formula, system, functional, remark, harmonic wavenumber [cm-1]
alpha-cristobalite SiO2 (101) surface carrying 4.9 × 10¹⁴ single silanols/cm², "band of the twist of CH2 bonded to C and Mo (mixed with the rock of CH3 bonded to C; one mode per cell) at the reacting site after the step O-MoCl4* + AlEt3 → O-MoEtCl3* + AlEt2Cl (earlier: MoCl5 binds at O-H and loses Cl as HCl), slab model with a cell area of 1.6 nm²", PBEsol, such values missed their lab check in r2SCAN+rVV10; another conformer than in r2SCAN+rVV10; the product may have lower forms, 842